Computed values

ZnGeIn2O5 in P3m1, #156
functional: rev-vdW-DF2
V/N: 13 A^3/atom

Na2LiAg3C6 in R32
functional: r2SCAN
V/N: 20 A^3/atom